Calculated properties

According to DFT (r2SCAN), an In atom (with a share of the trapped electrons; neighbours O at 2.09, 2.11, 2.14 and 2.45 Å; nearest metal In at 2.81 Å; 3.11 Å from the defect) at interstitial H (charge -1; as a hydroxyl; nearest metals Ga at 2.4 Å, In at 2.6 Å, Ga at 2.8 Å, In at 3.0 Å and In at 3.1 Å) in amorphous indium gallium oxide with an atomic In:Ga ratio of 2:1 (remark: a learned potential made the glass; metals trap two of the electrons, and in HSE06 such forms are almost never as stable as charge +1) has a gain of s electrons in the atom's sphere (relative to the same atom without the defect) of 0.12.

At the DFT (r2SCAN) level, an In atom (with a share of the trapped electrons; neighbours O at 2.10, 2.10 and 2.17 Å; nearest metal Ga at 2.50 Å; 4.76 Å from the defect) at interstitial H (charge -1; as a hydroxyl; nearest metals Ga at 2.3 Å, Ga at 2.4 Å, Ga at 2.6 Å, Ga at 3.0 Å and In at 3.3 Å) in amorphous indium gallium oxide with an atomic In:Ga ratio of 1:2 (remark: a learned potential made the glass; metals trap two of the electrons, and in HSE06 such forms are almost never as stable as charge +1) shows a gain of s electrons in the atom's sphere (relative to the same atom without the defect) of 0.21.

According to DFT (r2SCAN), an In atom (with a share of the trapped electrons; neighbours O at 2.20, 2.27, 2.28, 2.29 and 2.41 Å; nearest metal Ga at 2.86 Å; 1.78 Å from the defect) at an O vacancy with one H 2.3 Å away (charge -1; as H on metal; the missing O was bonded to 2 In and 1 Ga; the metals nearest to the vacant site are Ga at 1.4 Å, In at 1.8 Å, In at 2.2 Å, Ga at 3.3 Å and Zn at 3.5 Å) in amorphous InGaZnO₄ quenched at 3 K/ps (remark: a learned potential made the glass; metals trap two of the electrons, and in HSE06 such forms are almost never as stable as charge +1) has a gain of s electrons in the atom's sphere (relative to the same atom without the defect) of 0.09.

At the DFT (r2SCAN) level, an In atom (with a share of the trapped electrons; neighbours O at 2.11, 2.27 and 2.28 Å; nearest metal In at 2.94 Å; 2.64 Å from the defect) at an O vacancy holding one H (charge -1; as H on metal; the missing O was bonded to 2 In and 2 Zn; nearest metals Zn at 1.7 Å, In at 2.2 Å, Zn at 2.3 Å, In at 2.6 Å and Zn at 3.7 Å) in amorphous InGaZnO_x (In/Ga/Zn molar ratio 3/1/1) (remark: a learned potential made the glass; it may ionize in a larger cell; metals trap two of the electrons, and in HSE06 such forms are almost never as stable as charge +1) shows a gain of s electrons in the atom's sphere (relative to the same atom without the defect) of 0.26.